Computed values

Be3H2F4 (C2) by HSE06 (remark: or more) => largest principal hole effective mass (HSE06) 50 m_0